First-principles data

Compound	Symmetry	System	Functional	Remark	Electron affinity [eV]	experiment
pyrite-type NiS2	Pa-3	(110) surface, 3.9 Å film	revPBE	-	5.17	-
BaCd2CTe	P3m1	(11-20) surface, 8.8 Å film	PBEsol	-	3.26	-
CdSn2O3(100) surface	C2/m, #12	4.6 Å film	r²SCAN	-	3.31	-
ordered Sn0.5Ge0.5(0001) surface	R-3m, #166	7.1 Å film, hydrogen-capped	PBE	-	4.23	-
Sb2O2BrI	P4mm, #99	isolated sheet, 1 layer	RPBE+D3	doubtful	5.55	-
ordered Sn0.5Ge0.5O2(010) surface	Cmmm, #65	6.6 Å film	PBEsol	-	6.38	-
zinc-blende SnC(110) surface	-	7.1 Å film, hydrogen-capped	PBE+D3	-	2.39	-
ScCu2InO4(11-20) surface	P-3m1, #164	6.4 Å film	LDA	-	4.18	-
zinc-blende AlSb(110) surface	-	8.7 Å film	HSE06	-	3.98	electron affinity = 3.65 eV (single crystal, (110) face, photoelectric threshold minus gap)
BaTe	-	(110) slab, about 10 Å thick, with Pb for the outermost Ba	HSE06@PBE	-	4.36	-
rock-salt ScN(001) surface	Fm-3m, #225	11.3 Å film	PBE	-	3.52	-
2H-CdI2	-	isolated sheet, 1 layer	LDA	-	3.88	-
ordered GaSe0.75S0.25	-	isolated sheet	PBE	doubtful	3.97	-
Cd2MgSe3(100) surface	I-4m2, #119	10.7 Å film	PBE+D3(BJ)	-	4.14	-
ordered Mg2Si0.5Ge0.5(11-20) surface	R-3m, #166	4.5 Å film	HSE06	-	3.07	-
CaGa2As2(11-20) surface	R-3m, #166	4.0 Å film	PBE	-	3.04	-